We ran r2SCAN+rVV10 on a face-centered cubic Pt(100)/tetragonal Hf2Ge(112) junction, coincidence cell 3 and found that its work of separation W_sep is 5.64 J m⁻², its shortest interatomic distance across the interface is 2.48 Å and its contact potential difference V_CPD is 2.66 eV. When a monoclinic Y2GeO5(20-1)/rhombohedral RbErO2(0001) junction is calculated with r2SCAN+rVV10, the work of separation W_sep is 0.191 J m⁻², the shortest interatomic distance across the interface is 3.08 Å and the interfacial dipole is 0.869 eV. We ran r2SCAN+rVV10 on a cubic Fe4N(100)/hexagonal Nb5N6(10-10) junction, coincidence cell 2 and found that its work of separation W_sep is 4.52 J m⁻², its shortest interatomic distance across the interface is 1.94 Å and its contact potential difference V_CPD is 1.10 eV. When a t-ZrO2(100)/cubic Si(100) junction is calculated with r2SCAN+rVV10, the work of separation W_sep is 1.53 J m⁻², the shortest interatomic distance across the interface is 1.70 Å and the interfacial dipole is -1.87 eV. We ran r2SCAN+rVV10 on Fm-3m PbTe(100) on C2/m Sc2Si2O7(010) and found that its work of separation W_sep is 0.664 J m⁻², its shortest interatomic distance across the interface is 2.41 Å and its interfacial dipole is 0.911 eV. When I-42d AgAlTe2(101) on P42/mnm MgF2(100), fit 3 is calculated with r2SCAN+rVV10, the work of separation W_sep is 0.400 J m⁻², the shortest interatomic distance across the interface is 1.74 Å and the interfacial dipole is 0.189 eV. We ran r2SCAN+rVV10 on Fd-3m ZrW2(111) on P-3m1 Ge2Sb2Te5(0001) (remark: this method failed a lab check: work of separation) and found that its work of separation W_sep is 2.83 J m⁻². We ran r2SCAN+rVV10 on a H-phase Ti2AlN(0001)/orthorhombic Ag2SeO4(001) junction (remark: this method failed a lab check: work of separation) and found that its work of separation W_sep is 6.10 J m⁻². When a hexagonal NiSb(10-11)/rhombohedral RbIO3(11-20) junction is calculated with r2SCAN+rVV10 (remark: this method failed a lab check: work of separation), the work of separation W_sep is 0.721 J m⁻². We ran r2SCAN+rVV10 on Immm Rb2PtS2(011) on Pmc21 AlInN2(010) [wurtzite (10-10)] and found that its work of separation W_sep is 0.672 J m⁻², its shortest interatomic distance across the interface is 2.80 Å and its interfacial dipole is -2.07 eV. When a tetragonal CuInS2(101)/orthorhombic RuAs2(010) junction, coincidence cell 2 is calculated with r2SCAN+rVV10, the work of separation W_sep is 0.903 J m⁻², the shortest interatomic distance across the interface is 2.25 Å and the interfacial dipole is 0.265 eV. When a cubic CdTe(100)/monoclinic Al2O3(100) junction is calculated with r2SCAN+rVV10, the work of separation W_sep is 0.303 J m⁻², the shortest interatomic distance across the interface is 2.68 Å and the interfacial dipole is 0.656 eV. We ran r2SCAN+rVV10 on I4/mmm Hf3Te2(001) on F-43m GaP(110) (remark: this method failed a lab check: work of separation) and found that its work of separation W_sep is 0.325 J m⁻². We ran r2SCAN+rVV10 on a tetragonal CdZnTe2(100) [zincblende (110)]/orthorhombic CaSnO3(100) junction and found that its work of separation W_sep is 0.601 J m⁻², its shortest interatomic distance across the interface is 1.87 Å and its interfacial dipole is -0.368 eV. When a tetragonal MnPd(001)/orthorhombic Sb2Se3(100) junction is calculated with r2SCAN+rVV10 (remark: this method failed a lab check: work of separation), the work of separation W_sep is 1.64 J m⁻². We ran r2SCAN+rVV10 on the NiAl(110)/rhombohedral trifluoride-structured AlF3(01−12) interface (remark: this method failed a lab check: a work of adhesion's change between two substrates) and found that its work of separation W_sep is 0.410 J m⁻², its metal–substrate work of adhesion Wa (not exceeding 2σ_metal) is 0.413 J m⁻² and its θc is 143 °. We ran r2SCAN+rVV10 on a SnSe(010) [Cmcm]/trigonal Ge2Sb2Te5(0001) junction and found that its work of separation W_sep is 0.339 J m⁻², its shortest interatomic distance across the interface is 3.44 Å and its interfacial dipole is 0.0129 eV. We ran r2SCAN+rVV10 on Pm-3m Sc3InN(100) on Fm-3m TiN(100), fit 2 and found that its work of separation W_sep is 3.58 J m⁻², its shortest interatomic distance across the interface is 2.19 Å and its contact potential difference V_CPD is 0.509 eV. When a perovskite Ti3AlN(111)/orthorhombic Pd3Te2(021) junction is calculated with r2SCAN+rVV10, the work of separation W_sep is 3.24 J m⁻², the shortest interatomic distance across the interface is 2.43 Å and the contact potential difference V_CPD is -0.122 eV. We ran r2SCAN+rVV10 on a hexagonal MnSb(10-10)/monoclinic NbSb2(001) junction and found that its work of separation W_sep is 1.54 J m⁻², its shortest interatomic distance across the interface is 2.76 Å and its contact potential difference V_CPD is 0.930 eV. We ran r2SCAN+rVV10 on a hexagonal Zr(10-10)/D0a Cu3Al(001) junction and found that its work of separation W_sep is 3.28 J m⁻², its shortest interatomic distance across the interface is 2.62 Å and its contact potential difference V_CPD is -1.11 eV. When a cuprite Cu2O(110)/rhombohedral CuGaO2(01-12) junction is calculated with r2SCAN+rVV10, the work of separation W_sep is 1.03 J m⁻², the shortest interatomic distance across the interface is 1.87 Å and the interfacial dipole is 0.0162 eV. When an orthorhombic Ba2ZnAs2(010)/cubic NaCl(110) junction is calculated with r2SCAN+rVV10, the work of separation W_sep is 0.464 J m⁻², the shortest interatomic distance across the interface is 2.86 Å and the interfacial dipole is -0.569 eV. We ran r2SCAN+rVV10 on a cubic PbTiO3(100)/tetragonal LaCuOSe(101) junction, coincidence cell 2 and found that its work of separation W_sep is 1.46 J m⁻², its shortest interatomic distance across the interface is 1.85 Å and its interfacial dipole is 1.15 eV.